Computed values

With PBEsol on HSE06 geometries, we obtain for the Al-Al pair (Al_Si–Al_Si) in hafnon (hafnium(IV) silicate) (-1 charge state, S = 1/2, symmetry close to Cs) (remark: this charge is never the stable one) a total net spin on aluminum atoms of -0.01 electrons, a total net spin on hafnium atoms of -0.03 electrons, a total net spin on oxygen atoms of 1.04 electrons and a total net spin on silicon atoms of 0.00 electrons.
Calculations on C on Si's site next to Ti on Si's site in beta-Si3N4 (P63/m) (net spin 0 μB at charge 0 and 1 μB at charge -1, in a metastable form at charge 0) with r2SCAN + one-dimensional multiphonon theory with HSE06 coupling (remark: from an extrapolated curve; other routes probably dominate; depends on where the coupling is taken; such values missed their lab check badly, and real capture can be far faster) yield an electron capture cross-section σn at 300 K via direct multiphonon emission, defect charge q = 0 before capture of 3.3e-22 cm².
Calculations on an ordered monolayer of the silanetriol C11H24O3Si (O-H* + R-Si(OH)3 → O-Si(OH)2R* + H2O, R = undec-10-enyl) on OH-terminated α-Al2O3(0001) with a bridging OH density of 15.3 nm⁻² (5.11 molecules per square nanometre, with 1 in the computational cell) with rev-vdW-DF2 (remark: this kind of calculation missed its lab check; the silanes aren't cross-linked) yield a d_SAM (top uncoated-surface atom to top adsorbate atom, excl. H) of 15.6 Å.
Calculations on the elementary step Mo(N(CH3)2)4(ads) → Mo(N(CH3)2)3(ads) + N(CH3)2(ads) on an Mo(321) surface precovered by 5.4 Al per nm² (cell cross-section 1.67 nm^2) with optB88-vdW//rev-vdW-DF2 (remark: the same calculation in rev-vdW-DF2 missed its lab check on clean surfaces' barriers) yield an energy barrier for the surface reaction from the adsorbed initial state of 0.08 eV and a transition-state energy relative to the gas-phase reactant of -2.67 eV.
With DFT-HSE06, we obtain for Li on the Mg site (Li_Mg) in cubic magnesium monoxide (#225) (charge +1, spin 1, about Cs symmetry, nucleus: Mg with 6 O at 2.01 to 2.23 Å, 2.23 Å from the atom with the most spin, mean of 2 alike) (remark: HSE06, which gave the structure, may spread the hole too far; the isotropic part lacks core polarization) an isotropic part of the ²⁵Mg hyperfine tensor of 3.03 MHz and an anisotropic ²⁵Mg hyperfine coupling constant b (A∥ = a + 2b) of -0.30 MHz.
Calculations on the reaction C(CH3)3* → H* + CH2C(CH3)2(g) (β-hydride elimination; the group's β H atom goes to a surface Sb atom that is bonded to its site) at two bonded surface atoms (Al-C(CH3)3 and bare Sb) on otherwise clean AlSb(110) (1.61 nm² cell) with r2SCAN+rVV10 yield a H–Sb distance for the bond formed in the reaction, in the product of 1.70 Å.
With DFT-r2SCAN, we obtain for Ge on Zn's site in ZnTe (F-43m) (net spin 1 μB at charge +1 and 0 μB at charge 0) (remark: such values missed their lab check) a ΔE_rel at q = +1, initial geometry q = 0 of 0.21 eV, a Huang–Rhys factor in charge state +1, starting from the geometry of charge state 0 of 14, an effective phonon energy ħΩ in charge state +1, along the +1/0 configuration coordinate of 14 meV, a ΔE_rel at q = 0, initial geometry q = +1 of 0.24 eV, a Huang–Rhys factor in charge state 0, starting from the geometry of charge state +1 of 16 and an effective phonon energy ħΩ in charge state 0, along the +1/0 configuration coordinate of 14 meV.
Calculations on a Si atom (bonded to 3 O at 1.61 to 1.65 Å and 1 Si at 2.41 Å; 1.3 Å from the defect's centre; 3.6 Å into the amorphous SiO2 from the interface at the Si face (0001) of 4H-SiC) at an O vacancy (charge 0; 2.7 Å into the amorphous SiO2 from the interface at the Si face (0001) of 4H-SiC) in a stack of SiO2 on polar 4H-SiC surfaces with DFT-HSE06 (remark: one small model of the interface) yield a ground-state IAO charge of Si of 1.38 e.
Calculations on the gas-phase protolysis Ti(N(CH3)2)3Cp + CH3OH → Ti(N(CH3)2)3(CH3O) + CpH with ωB97M-V//ωB97X-D3(BJ) (remark: this method missed its lab check on transition metals' reaction enthalpies) yield a heat of reaction ΔH at 298 K of -6.3 kJ mol⁻¹, a free enthalpy of reaction ΔrG at 100 °C and 1 bar of -23.0 kJ mol⁻¹, a free enthalpy of reaction ΔrG at 200 °C and 1 bar of -26.1 kJ mol⁻¹, a free enthalpy of reaction ΔrG at 300 °C and 1 bar of -28.8 kJ mol⁻¹ and a free enthalpy of reaction ΔrG at 400 °C and 1 bar of -31.3 kJ mol⁻¹.
Calculations on a Ga-on-Sb antisite defect (Ga_Sb) in zinc-blende gallium(III) antimonide (most stable configuration of each charge state) with DFT-HSE06 (remark: not checked against measurements) yield a P_min (q = -1, EF at VBM), lowest principal value of the elastic dipole tensor Pij (P > 0 for expansion) of -6.4 eV, an intermediate principal double-force moment of the defect (elastic dipole, positive = expansive), charge -1, Fermi level at the top of the valence band of -0.7 eV and a maximum principal elastic dipole, charge -1, EF − E_VBM = 0 (positive for expansion) of -0.7 eV.
Calculations on Cr on the Si site (Cr_Si) in zinc-blende SiGe (#216) (an ordered alloy, charge -1, spin 3/2, about C3v symmetry, nucleus: Si with 4 Ge at 2.40 to 2.41 Å, 3.91 Å from the atom with the most spin, mean of 6 alike) with DD-PBE0 on HSE06 geometries (remark: may be spin-contaminated; the isotropic part lacks core polarization) yield an isotropic ²⁹Si hyperfine parameter A_iso of -5.56 MHz and an anisotropic part b of the silicon-29 hyperfine interaction (where A∥ = a + 2b) of 0.24 MHz.
Calculations on a supported 2-atom Sb cluster on hydroxylated m-HfO2(-111) bearing 2.3 terminal and 2.3 bridging OH groups per square nanometre (lowest-energy structure found, unreacted with the surface) with r2SCAN+rVV10 (remark: this method missed its lab check) yield a per-atom dissociation energy of the supported cluster into isolated adatoms of 1.09 eV, an energy to remove one atom from the cluster as an isolated adatom of 2.18 eV and a per-atom atomization energy of the supported cluster, to free atoms and the bare surface of 1.98 eV.
With PW6B95-D3(BJ)//ωB97X-D3(BJ), we obtain for the gas-phase protolysis Pt(MeCp)(CH3)2(OH) + H2O → Pt(MeCp)(CH3)(OH)2 + CH4 (remark: the same calculation in ωB97M-V missed its lab check on transition metals' reaction enthalpies) a heat of reaction ΔH at 298 K of 22.6 kJ mol⁻¹.
With HSE06 on r2SCAN geometries, we obtain for the recoil ejection of GeH from the surface of H-Ge(100)(2×1) with one Ge-H bond on each dimer atom (GeH group with 3 Ge–Ge bonds to the solid and its Ge at 1.45 Å below the outermost atom, launched as a whole along the outward normal, 1.28 nm² surface cell, T = 0 K) (remark: the same calculation in r2SCAN missed its lab check on differences between elements' cohesive energies) a single-point removal energy of neutral GeH with no geometry optimization of 5.93 eV.
With r2SCAN+rVV10, we obtain for a gain peak (mostly the umbrella of CH3 bonded to two Ru) in the infrared difference spectrum (after less before, reacting groups only, field normal to the surface, 20 cm-1 line width) of the step AlMe3 → AlMe2* + Me* on bare ruthenium (0001) substrate (supercell cross-section 1.0 nm²) (remark: such values missed their lab check in r2SCAN+rVV10; the product may have lower forms) a harmonic vibrational frequency of 1336 cm-1.
With DD-r2SCAN, we obtain for C on the O site (C_O) in m-zirconium(IV) oxide (O site type: 4 × Zr at mean 2.21 Å, spin polarization 1 μB at q = -1 and 0 μB at q = -2) (remark: one charge is never the lowest (negative U); the host also self-traps holes; such values missed their lab check) an Eem^vert (h⁺ capture, initial q = -2) of 2.30 eV and an E_abs for hole photoemission to the valence band from q = -1 (vertical) of 4.22 eV.
With B3LYP-D4/C-PCM with 12 explicit outer waters, we obtain for aqueous [GeF2(H2O)] (trigonal pyramidal, singlet) a mean Ge–F bond distance of 1.883 Å, a mean Ge–O(H2O) bond length of 1.985 Å, a number of H-bonds donated by the solute to the outer waters of 2 and a total number of HBs accepted from the outer solvating waters of 3.
With HSE06 on r2SCAN geometries, we obtain for an O atom (bonded to 4 In and 1 Zn at 2.20 to 2.40 Å) in non-crystalline In–Ga–Zn oxide with [In]:[Ga]:[Zn] = 3:2:1 (melt-quench model no. 3, without defects) (remark: such values missed their lab check; a learned potential made the glass) a C_Q(¹⁷O) of -1.78 MHz.
With DFT-r2SCAN, we obtain for an O atom (bonded to 2 Ga and 2 Zn; 3.91 Å from the defect) at an O vacancy (charge +2; the missing O was bonded to 1 Ga and 2 Zn; nearest metals Zn at 1.8 Å, Ga at 1.9 Å, Zn at 2.2 Å, Ga at 3.1 Å and Zn at 3.4 Å) in amorphous Ga-Zn oxide (Ga:Zn = 1:2) (remark: not checked against measurements; a learned potential made the glass; includes a lasting rearrangement of the glass; without the cell's charged background, about 0.2 eV higher per unit of positive charge; with the core hole its sign may differ) an O 1s binding energy shift in the initial-state approximation, relative to the O mean in the pristine film of -0.31 eV and a change in the atom's initial-state O 1s binding energy on introducing the defect of 0.03 eV.
With r2SCAN molecular dynamics, we obtain for the N primary knock-on atom (PKA) in disilicon dinitride oxide (sinoite lattice with c < b < a, 3-fold Si-coordinated site, cell size 200 atoms, temperature 0 K, [-0.82 0.89 1] knock-on, 38° off the vector to a bonded neighbour, O atom 2.5 Å ahead with a lateral offset of 1.0 Å) (remark: this method missed its lab check in oxides) a threshold displacement energy for any permanent damage of 19.7 eV and an Ed (Frenkel defect, not necessarily of the primary knock-on atom) of 19.7 eV.
Calculations on isolated Hf(ads) at step B (triangular microfacet) of Ir(111) with r2SCAN+rVV10 (remark: this method missed its lab check on barriers; the program warned about an electronic state) yield an activation energy for adatom hopping on the upper terrace of 0.432 eV, a migration barrier along the step bottom, by hopping of 0.680 eV, a step-down diffusion barrier via the hopping mechanism, relative to the upper-edge site of 0.951 eV, an excess energy of the hop-down transition state over the terrace-hop transition state of 0.653 eV, a downhill exchange barrier at the step, from the upper edge of 0.666 eV and an ESB for descent by exchange (descent transition state relative to terrace transition state) of 0.368 eV.
Calculations on the reaction Sc-O + HF → Sc-F + H-O of one molecule with one Sc-O bond in Sc2O3 (amorphous) (reaction at one typical 2.04 Å bond, where the attacked Sc has 5 O ligands and the departing O binds 4 Sc at 88°, 89° and 134° to that bond) with r2SCAN on r2SCAN+rVV10 geometries (remark: the same calculation in r2SCAN+rVV10 missed its lab check on reaction energies; a learned potential made the glass; other bonds change too; the search is unsure in glasses with a metal; the molecule falls apart with no barrier; the attacked bond doesn't fully break) yield a ΔEr with respect to the isolated gas molecule and the empty glass host (exothermic if < 0) of -0.63 eV.
Calculations on the H-La pair (H_i–La_Hf) in hafnium zirconate (#7) (polar orthorhombic phase, Hf and Zr in alternate (001) planes, charge -1, spin 1/2, about C1 symmetry, nucleus: O with 2 Zr at 2.11 to 2.30 Å and 2 Hf at 2.13 to 2.20 Å, 2.3 Å from the atom with the most spin) with r2SCAN on HSE06 geometries (remark: this charge is never the stable one; in a test radical the isotropic part was over 25% off the all-electron value) yield a ¹⁷O A_iso of -10.8 MHz and a ¹⁷O anisotropic hfi parameter (A∥ − a)/2 of -3.31 MHz.
Calculations on Cl on C's site next to interstitial H in 4H-SiC (P63mc) (on the hexagonal site of C, net spin 0 μB at charge 0 and 1 μB at charge -1) with DFT-r2SCAN (remark: a lower electronic state was found; depends on the cell's size; such values missed their lab check) yield an emission FWHM at 0 K for hole capture in charge state -1 of 0.36 eV.